Calculated properties

formula	theory	D(E) averaged from about 0.2 eV below to about 0.2 eV above EF [states/eV per atom]	mean carrier speed at the Fermi energy [10⁵ m/s]
NiAs-type niobium monosulfide	HSE06	0.546	6.617